Computed values

With r2SCAN+rVV10, we obtain for aniline adsorbed on hexagonal La2O3(0001) surface with a hydroxyl density of 10.0 OH/nm² (cell footprint 1.20 nm²) (remark: includes a rearrangement of the surface; the slab has a lower form; the surface has many forms, and lower ones may exist) a shortest distance from the molecule's N to the surface's La of 2.86 Å, a shortest distance from the molecule's H to the surface's O of 1.85 Å and a net Bader charge of the adsorbed molecule of -0.01 e.